[HSE06] CsNiTiOF5 (space group Imma): theoretical band gap = 4.5 eV